Hf3S2SeTe3 in R3, free-standing 2D crystal, 2 monolayers | HSEsol | calculated band gap Eg: 0.36 eV
K2MgH4 in I4/mmm, (001) surface, 6.7 Å film | HSEsol | calculated band gap Eg: 3.51 eV
NiHf2C(110) surface in Cmcm, slab thickness = 16.4 Å | HISS | calculated band gap Eg: 0.00 eV
V6Te3Se in Amm2 | r2SCAN+D3(BJ) | calculated band gap Eg: 0.00 eV
sodium trifluorocuprate (NaCuF3) in Pnma, (001)-oriented surface, slab thickness = 5.4 Å | r2SCAN+D4 | calculated band gap Eg: 1.41 eV
HfGa2CdO6(10-10) surface in P-3m1, slab thickness = 8.9 Å | HSEsol | calculated band gap Eg: 2.80 eV
Ga2ZnPt2, film with its surfaces parallel to the (100) planes, roughly 14 angstroms thick, using the ordered phase's crystallographic axes, outermost gallium atoms replaced by tin | HISS | calculated band gap Eg: 0.00 eV
Rh3S8 in R-3 | r2SCAN | calculated band gap Eg: 0.00 eV
indium sesquitelluride (In2Te3) in R-3c, (10-11)-oriented surface, slab thickness = 9.2 Å | HSEsol | calculated band gap Eg: 0.92 eV; vs measured: bulk In2Te3 (sphalerite, F-43m): band gap 1.04 eV
SrRbCl2Br(100) surface in P4/mbm, slab thickness = 7.6 Å | PBEsol | calculated band gap Eg: 4.58 eV
AlZn4Pd5(110) surface in P4/mmm, slab thickness = 6.6 Å | r2SCAN+SOC | calculated band gap Eg: 0.00 eV
AlYMg in P-62m | HSE12s | calculated band gap Eg: 0.00 eV
VSi2O6(001) surface in C2/c, slab thickness = 10.0 Å | PBEsol | calculated band gap Eg: 0.00 eV
BiNO4 in Aem2, free-standing 2D crystal, 2 monolayers | HSE06+D3 | calculated band gap Eg: 4.36 eV
VMoS4 in Cm, free-standing 2D crystal, 1-layer-thick film | HSE12 | calculated band gap Eg: 0.00 eV
Mo2Ta3NbAl2C6 in Pm | PBEsol | calculated band gap Eg: 0.00 eV
TlNa2PS4 in I-42m | HSE06 | calculated band gap Eg: 3.69 eV
NiRu3Zr2Si3 in Amm2 | MS1 | calculated band gap Eg: 0.00 eV
CaSb(10-10) surface in P63/mmc, slab thickness = 8.2 Å | HSE06 | calculated band gap Eg: 0.21 eV
Bi2MgBa2(110) surface in Cmc21, slab thickness = 4.8 Å | HSE06 | calculated band gap Eg: 1.33 eV
WHfO4 in C2/m | r2SCAN+rVV10 | calculated band gap Eg: 0.00 eV
Sr4MgZnSb4 in Cm | r2SCAN | calculated band gap Eg: 1.02 eV
MoTaS2Te2 in Pm | r2SCAN | calculated band gap Eg: 0.00 eV
diphosphorus triselenide (P2Se3) in P21/c | PBE0-1/3 | calculated band gap Eg: 3.96 eV
PdIn2 in Fm-3m, (111) surface, 7.3 Å film | HISS | calculated band gap Eg: 0.00 eV
AlPd2LaMg(100) surface in P4/nmm, slab thickness = 12.8 Å | HSE06 | calculated band gap Eg: 0.00 eV
Sr2TiRuO6 in Fm-3m | HSE06 | calculated band gap Eg: 0.00 eV
Na2ThAg2Se4 in C2/m, (001) surface, 13.9 Å film | HISS | calculated band gap Eg: 2.42 eV
Au2CoMg3 in P4/mmm | r2SCAN | calculated band gap Eg: 0.00 eV
Ca2PdNiAs4 in Pm | PBEsol | calculated band gap Eg: 0.00 eV
ZrTl4Se4 in C2/m | vdW-DF | calculated band gap Eg: 0.92 eV
AgAu2RhMg4(11-20) surface in R-3m, slab thickness = 4.5 Å | HSE06 | calculated band gap Eg: 0.00 eV